## clean RuAl(110) surface, surface Ru atom (bonded to 6 Al and 4 Ru, and to O of the adsorbate; 0.1 Å above the adsorbate-free surface's top heavy atom; one of 4 alike) beside intact adsorbed RuO4, θ = 1.00 nm⁻²
RPBE ΔSCF on r2SCAN+rVV10 geometries results
remark: its lab check passed, but had no case like this; partly dissociated, with a bond stretched by over 18%; its calibration, in a metal, may not carry over; at best metastable, as a reacted form is lower
core-level Ru 3d5/2 binding energy (from the Fermi level, calibrated to one measured line): 278.96 eV

## O-precovered Ru(0001) (0.25 ML, hcp sites, 2×2), surface Ru atom (bonded to 9 Ru, and to I and Ti of the adsorbate; 1.1 Å below the adsorbate-free surface's top heavy atom; one of 2 alike) beside intact adsorbed TiI4, θ = 0.99 nm⁻²
RPBE ΔSCF on r2SCAN+rVV10 geometries results
remark: its lab check passed, but had no case like this; partly dissociated, with a bond stretched by over 18%; at best metastable, as a reacted form is lower; a bond of the surface opens
core-level Ru 3d5/2 binding energy (from the Fermi level, calibrated to one measured line): 279.76 eV
core-level Ru 3d5/2 binding-energy shift (relative to the substrate's own line): -0.24 eV